First-principles data

CaBe2Ge2-type PrNi2As2
functional: r2SCAN
average interband ε_2 from 800 to 2500 nm: 33.9
⟨σ_abs⟩/V over the 700–1350 nm band for a small sphere in H₂O: 7.0 μm² per μm³
⟨σ_abs⟩/V over the 400–700 nm band for a small sphere in H₂O: 16.6 μm² per μm³

wurtsalt ZnZrN2 (10-12) surface
functional: r2SCAN
surface energy γ: 1.42 J/m2